Calculated properties

LAK on r2SCAN geometries run on InGaZnO₄ (amorphous), O atom (bonded to 1 Ga and 3 Zn; 2.54 Å from the defect) at an O vacancy (charge +2; the missing O was bonded to 2 In and 1 Zn; nearest metals Zn at 2.0 Å, In at 2.1 Å, In at 2.3 Å, Zn at 2.7 Å and Zn at 3.1 Å) (remark: such values missed their lab check; a learned potential made the glass) finished: quadrupole coupling C_Q of ¹⁷O = -1.87 MHz
DFT (r2SCAN) run on amorphous oxide with a metal composition of In:Ga:Zn = 1:1:2, O atom (bonded to 1 In and 3 Zn; 2.43 Å from the defect) at an O vacancy holding one H (charge -1; as H on metal; the missing O was bonded to 2 In and 2 Zn; nearest metals Zn at 1.6 Å, In at 1.9 Å, Zn at 2.3 Å, In at 2.8 Å and Zn at 3.5 Å) (remark: such values missed their lab check; a learned potential made the glass; metals trap two of the electrons, and in HSE06 such forms are almost never as stable as charge +1) finished: quadrupole coupling C_Q of ¹⁷O = -1.28 MHz, field-gradient asymmetry η = 0.87